First-principles data

At the PBEsol level, the (11$\bar{2}$0) surface of CdSnPAs (space group R3m, rhombohedral) (8.5 Å thick film) shows a surface energy of 0.44 J m-2.
According to TPSS, the (001) surface of In2PAs (space group P213) (11.1 Å film) (remark: doubtful: it includes the strain energy of another functional's geometry) has a surface energy of 0.41 J m-2.
According to MACE-MPA-0 (machine-learned potential), the (110) surface of SiO$_2$ (space group I$\bar{4}$, tetragonal) (6.3 Å thick film) (remark: doubtful) has a surface energy of 1.59 J m-2. In the lab, SiO2 (amorphous) shows a mean surface energy of 0.27 J/m² (surface enthalpy).
At the PBEsol level, the (11-20) surface of RuIr (space group R-3m) (8.1 Å film) (remark: doubtful: it includes the strain energy of another functional's geometry) shows a surface energy of 3.39 J m-2.
At the LDA level, the (11$\bar{2}$0) surface of NaYF$_4$ (space group R$\bar{3}$m, rhombohedral) (3.8 Å thick film) shows a surface energy of 0.54 J m-2.
At the PBEsol level, the (10$\bar{1}$0) surface of In$_6$As$_3$SbP$_2$ (space group P31m, trigonal) (6.4 Å thick film) shows a surface energy of 0.55 J m-2.
According to PBE, the (010) surface of CoNiGeSi (space group Pmn21) (15.8 Å film) (remark: doubtful: it includes the strain energy of another functional's geometry) has a surface energy of 2.04 J m-2.
According to LDA, the (100) surface of In$_2$GaAl$_3$As$_6$ (space group C2/m, monoclinic) (20.4 Å thick film) has a surface energy of 0.69 J m-2.
At the PBEsol level, the (10-11) surface of rhombohedral Bi (space group R-3m) (11.1 Å film) shows a surface energy of 0.34 J m-2. Experimentally, Bi (phase not stated) has a mean surface energy of 0.55 J/m² (523 K).
At the PBEsol level, the (001) surface of MgGeO3 (space group C2/m) (18.7 Å film) shows a surface energy of 0.69 J m-2.
According to CHGNet 0.3.0 (machine-learned potential), the (110) surface of RuFe (space group Pm-3m) (8.4 Å film) has a surface energy of 1.08 J m-2.
At the PBE level, the (100) surface of NaZnSb (space group P4/nmm, tetragonal) (4.5 Å thick film) shows a surface energy of 0.33 J m-2.